* reaction Ir(EtCp)(chd)* + O* → Ir(chd)* + cyclo[C(CH2CH3)(O)CHCHCHCH]* on Ir(111), chd: 1,3-cyclohexadiene: harmonic transition-state theory on optB88-vdW//rev-vdW-DF2 (remark: the same calculation in rev-vdW-DF2 missed its lab check on barriers; the path may rise further; only an estimate, as no saddle converged) log10 k_fwd (s⁻¹ per site, unit coverages) at 200 °C 2.1, log10 k_fwd (s⁻¹ per site, unit coverages) at 300 °C 4.1, log10 k_fwd (s⁻¹ per site, unit coverages) at 400 °C 5.4, common logarithm of the rate constant of the back reaction in s⁻¹ per site, at 300 °C and unit coverages -16.1
* reaction acac* → CH3C(O)CHC(CH2)O* + H* on Ni/Si-terminated NiSi(010) (axes b < a < c), acac: acetylacetonate: harmonic transition-state theory on RPBE//rev-vdW-DF2 lg(k_fwd/s⁻¹) at 200 °C 0.4, lg(k_fwd/s⁻¹) at 300 °C 2.6, lg(k_fwd/s⁻¹) at 400 °C 4.1, common logarithm of the rate constant of the back reaction in s⁻¹ per site, at 300 °C and unit coverages 2.6
* reaction Al(Me-amd)(CH3)* → Al(CH3)* + Me-amd* on Ni(111), Me-amd: N,N'-dimethylacetamidinate: harmonic transition-state theory on r2SCAN+rVV10//rev-vdW-DF2 (remark: the same calculation in rev-vdW-DF2 missed its lab check on barriers) lg(k_fwd/s⁻¹) at 200 °C 9.8, lg(k_fwd/s⁻¹) at 300 °C 10.4, lg(k_fwd/s⁻¹) at 400 °C 10.9, common logarithm of the rate constant of the back reaction in s⁻¹ per site, at 300 °C and unit coverages 9.8
* the reaction Rh(acac)3* + O* → Rh(CH3C(O)CHC(CH2)O)(acac)2* + OH* on Rh(111) precovered with 5.1 O per nm², 1.57 nm² cell, acac: acetylacetonate: harmonic transition-state theory on rev-vdW-DF2 (remark: this method missed its lab check on clean surfaces' barriers; may be too fast, as any rise to the separated fragments isn't counted) log10 k_fwd (s⁻¹ per site, unit coverages) at 200 °C 0.9, log10 k_fwd (s⁻¹ per site, unit coverages) at 300 °C 3.1, log10 k_fwd (s⁻¹ per site, unit coverages) at 400 °C 4.7